First-principles data

Ge2Mg6Sr in P4/mmm, Bi dopant on a Ge site (Bi_Ge), 1 in 8; r²SCAN+SOC; energy of substitution: 0.20 eV
CoMgRhSi in F-43m; MACE-MPA-0 (machine-learned potential); aggregate compressional wave velocity VP: 6.253 km/s; transverse wave speed cT in a polycrystalline solid: 3.233 km/s; Debye characteristic temperature from elastic data: 461.7 K
Bi5La6Sb in C2/m; r2SCAN; density of states within about 0.4 eV of the Fermi energy: 0.120 states/eV per atom
Au4In2Sb in R-3m, (10-11) surface, 9.3 Å film; r2SCAN (remark: doubtful: the cells may differ in a second way, such as a distortion that only some of them made, so their differences needn't come from the stated change); work function Φ: 4.61 eV
Pt3Ti2 in Cmcm, (001) surface, 6.9 Å film; r2SCAN; work function Φ: 4.44 eV
In6GaTe4Se3 in Cm; PBEsol; cell parameter a: 7.341 Å; b-axis lattice constant: 4.223 Å; cell length c: 24.11 Å
CdPb3S2Se2 in R-3m, (10-10) surface, 6.0 Å film; HSE06; E_vac − E_CBM: 4.25 eV
Al15Au32Ge in I4/mmm; OFR2; density of states within about 0.4 eV of the Fermi energy: 0.248 states/eV per atom
AgCu2Pt9 in P4/mmm, neutral Ag-on-Pt antisite (Ag_Pt) (site 4 of 4), 48-atom cell; r2SCAN; mean outward relaxation of the nearest neighbours around the defect: 0.016 Å; maximum host-atom displacement: 0.038 Å
LiNb2O12Sr4Ta in I4/mmm; HSE06; theoretical bandgap: 4.06 eV
NbTa8 in I4/mmm; HSE06; E_form: 0.00 eV/atom
AgSn in I4/m, (100) surface, 10.6 Å film; r2SCAN; work function Φ: 4.28 eV
Cs2SeSnTe3Zn in Cm; HSE06; modulus of rigidity (Hill average): 8.50 GPa; E_Hill: 21.58 GPa; energy of mixing ΔE_mix (reference states: Cs2ZnSnTe4 and Cs2ZnSnSe4, both in space group I-42m): 6.954 meV/atom; Voigt-Reuss-Hill Poisson ratio ν_VRH: 0.269; aggregate compressional wave velocity VP: 2.330 km/s; transverse wave speed cT in a polycrystalline solid: 1.309 km/s
Co2Ni7 in P-31m; LDA (remark: doubtful: it includes the strain energy of another functional's geometry); E_form: 0.02 eV/atom
YGa6 in P4/nbm, neutral Ga interstitial, 28-atom cell, Ga-rich; r²SCAN+rVV10+SOC (remark: doubtful); defect formation enthalpy ΔHf: 1.01 eV
Bi2CsF7 in Cmmm; SevenNet-0 (machine-learned potential) (remark: without LO-TO splitting); highest-frequency Γ mode without LO–TO splitting: 422 cm^-1
Ca2MnO4 in Pbam; PBEsol; electron band mass: 1.23 m_e
CoInLa2 in Cmcm; r2SCAN; cell parameter a: 3.865 Å; b-axis lattice constant: 15.68 Å; cell length c: 7.185 Å; mass density: 6.889 g/cc; mean nearest-neighbour distance: 2.667 Å; average bond length from La to its 2 closest atoms: 2.664 Å
Ag2MgS4Si in Fmm2; BLYP; theoretical bandgap: 1.69 eV
C2S2Sc8SeTe in C2/m; MACE-MPA-0 (machine-learned potential); transverse wave speed cT in a polycrystalline solid: 3.248 km/s; Debye characteristic temperature from elastic data: 389.0 K
CSc2 in R-3m, neutral vacant C site (Va_C), 36-atom cell, Sc-rich; HSE06 (remark: doubtful: it includes the strain energy of another functional's geometry); defect formation enthalpy ΔHf: -0.03 eV
RuTaZr, thin (110)-oriented layer, about 11 Å thick, with Fe for the outermost Ru; r2SCAN; density of states within about 0.2 eV of the Fermi energy: 0.801 states/eV per atom
L12 FeNi3 in Pm-3m; HSE06; density of states within about 0.4 eV of the Fermi energy: 0.262 states/eV per atom; spin polarization P close to the Fermi level: -13.41 %; maximum local spin moment: 3.523 μ_B; vs experiment: ordered moment 3.1 μB (single crystal, for Fe, 300 K, atomically ordered, neutron scattering)
PZr in R3m, neutral vacant P site (Va_P) (site 1 of 2), 28-atom cell, P-rich; PET-OMAD-S (machine-learned potential); defect formation enthalpy ΔHf: 3.33 eV
Ca3InN3 in Cmcm, (001) surface, 7.5 Å film; HISS; E_vac − E_VBM: 4.27 eV
Cs2Sb in Pnma, (100) surface, 16.0 Å film; PET-MAD-S 1.6+D3(BJ) (machine-learned potential); specific surface energy: 0.23 J m⁻²
Nb3VRu4 in P4/mmm, neutral Nb vacancy (14-fold site), 32-atom cell; TM; density of states within about 0.4 eV of the Fermi energy: 0.844 states/eV per atom
BiCuZn in F-43m, neutral Zn-on-Bi antisite (Zn_Bi), 24-atom cell, from the pure elements; HSE06 (remark: doubtful: it includes the strain energy of another functional's geometry); defect formation enthalpy ΔHf: 0.30 eV
Mg3CdZn2Te6 in P1, Sb substituting for Te (site 5 of 6), 1 in 24; r²SCAN+D4 (remark: doubtful: it includes the strain energy of another functional's geometry); energy of substitution: 2.22 eV
BiOS in I4/mmm, (100) surface, 7.8 Å film; PBEsol; E_vac − E_VBM: 4.58 eV
Ge2NiSr in R-3m, (11-20) surface, 8.0 Å film; BEEF-vdW; density of states within about 0.2 eV of the Fermi energy: 0.587 states/eV per atom
Ag6Au3In2 in C2/m; PBEsol; lowest Γ-point phonon frequency excluding acoustic modes (imaginary reported as negative): 42.53 cm^-1